First-principles data

- ordered AlP$_{0.5}$As$_{0.5}$ (No. 8): PBEsol hole eff. mass (directional harmonic avg.) 0.289 mₑ
- Ge1 In2 O7 Si1 (No. 8): mBJ (remark: doubtful) hole eff. mass (directional harmonic avg.) 2.734 mₑ
- Al5 In1 N6 (No. 157): r2SCAN (remark: doubtful) hole eff. mass (directional harmonic avg.) 0.716 mₑ
- β-tridymite SiO2 (P63/mmc), -2% biaxial strain in the (11-20) plane: PBE+D4 (remark: doubtful) hole eff. mass (directional harmonic avg.) 1.520 mₑ
- HfGeO$_4$ (hafnium germanate) (No. 65): r2SCAN hole eff. mass (directional harmonic avg.) 1.677 mₑ
- Ba1 Hf1 Mg1 O6 Ti1 (No. 216): PBEsol (remark: doubtful) hole eff. mass (directional harmonic avg.) 1.299 mₑ
- NaInGeF6 (F-43m): PBE hole eff. mass (directional harmonic avg.) 1.600 mₑ
- 24R-carborundum (No. 160), -1.5% (0001) biaxial strain: GFN1-xTB (tight binding) hole eff. mass (directional harmonic avg.) 1.063 mₑ [experiment: unstrained SiC (phase not stated): hole mass 1 m_e (mean value)]
- Ga1 N3 Sc1 Y1 (No. 107): optB86b-vdW (remark: doubtful) hole eff. mass (directional harmonic avg.) 0.408 mₑ
- Hf1 N2 O1 Si1 (No. 8): PBE hole eff. mass (directional harmonic avg.) 1.452 mₑ
- ordered AlP$_{0.8}$As$_{0.2}$ (No. 82), under biaxial strain of -3% in the (001) plane, other dimensions fixed: r2SCAN hole eff. mass (directional harmonic avg.) 0.358 mₑ, strain-induced change in total energy 25.24 meV/atom, mean in-plane normal stress in the tension-positive convention -6.713 GPa
- La1 O12 Sb5 (No. 166): LDA (remark: doubtful) hole eff. mass (directional harmonic avg.) 2.013 mₑ
- Hg2 Te3 Zn1 (No. 5), uniaxial strain ∥ [100]: +1%: r2SCAN+SOC (remark: doubtful) hole eff. mass (directional harmonic avg.) 0.495 mₑ
- Hf2 Pb1 Se6 Sr1 (No. 38): PW91 hole eff. mass (directional harmonic avg.) 0.265 mₑ
- Ba1 Ca1 Hf2 O6 (No. 123): LAK (remark: doubtful) hole eff. mass (directional harmonic avg.) 1.312 mₑ
- ordered Hf$_{0.5}$Ti$_{0.5}$O$_2$ (No. 166), external pressure of 5 GPa: PBEsol hole eff. mass (directional harmonic avg.) 0.639 mₑ
- Ba1 O6 Sr1 Zr2 (No. 121): PBEsol (remark: doubtful) hole eff. mass (directional harmonic avg.) 2.923 mₑ
- ordered Sc$_{0.25}$Al$_{0.75}$N (No. 221): PBE hole eff. mass (directional harmonic avg.) 0.424 mₑ
- Na2PdC2 (P-3m1), +2.4% biaxial strain in the (0001) plane: PBEsol (remark: doubtful) hole eff. mass (directional harmonic avg.) 0.723 mₑ
- ordered Ge$_{0.5}$Si$_{2.5}$N$_4$ (No. 6): PBE hole eff. mass (directional harmonic avg.) 1.108 mₑ
- In2Al2S3Se (Pm): GLLB-SC hole eff. mass (directional harmonic avg.) 0.546 mₑ
- ordered Sn$_{0.5}$Si$_{0.5}$O$_2$ (No. 12), +2% (100) biaxial strain: LDA (remark: doubtful) hole eff. mass (directional harmonic avg.) 2.340 mₑ
- Ge2 Sc2 Te5 (No. 8): PBE hole eff. mass (directional harmonic avg.) 0.268 mₑ
- Mo1 Se2 Te2 W1 (No. 187): TASK hole eff. mass (directional harmonic avg.) 1.004 mₑ
- ordered Ge$_{0.25}$Si$_{0.75}$ (No. 25): PBEsol hole eff. mass (directional harmonic avg.) 0.183 mₑ
- Cd5 S2 Se8 Zn5 (No. 8): PBE hole eff. mass (directional harmonic avg.) 0.247 mₑ
- Li3PSeS3 (Ama2): PBE (remark: doubtful) hole eff. mass (directional harmonic avg.) 1.499 mₑ
- PbSnO$_3$ (lead metastannate) (No. 99): GLLB-SC hole eff. mass (directional harmonic avg.) 1.120 mₑ
- BiBr (C2/m), on the lattice of BiI: r2SCAN+D4 hole eff. mass (directional harmonic avg.) 0.813 mₑ
- rutile-type zinc(II) fluoride, uniaxial strain ∥ [001]: +1.5%: LDA hole eff. mass (directional harmonic avg.) 2.830 mₑ, strain-induced change in total energy 0.975 meV/atom, longitudinal stress in uniaxial tension (+) or compression (−) 1.843 GPa
- Mn1 O4 Sr2 (No. 139), uniaxial strain ∥ [110]: +2%: PBEsol hole eff. mass (directional harmonic avg.) 1.969 mₑ, largest local spin magnetic moment μ$_{spin}$ 2.549 μB, strain-induced change in total energy 3.248 meV/atom, longitudinal stress in uniaxial tension (+) or compression (−) 4.296 GPa [experiment: unstrained Mn1 O4 Sr2 (K2NiF4 type, I4/mmm): ordered moment 2.42 μB (for Mn, along c, neutron diffraction)]
- BaSr2Ti3O9 (P-3m1): r2SCAN hole eff. mass (directional harmonic avg.) 1.172 mₑ